Calculated properties

At the r2SCAN meta-GGA level, Cu at the symmetric [1-100] tilt grain boundary with (11-23) boundary plane in hcp Ru (X_Ru substitutional at the GB, distance to GB plane 1.2 Å, one X atom per 0.83 nm²) (remark: this method missed its lab check) shows a segregation energy from substitutional solution in bulk ruthenium (negative when the solute is bound) of -0.54 eV.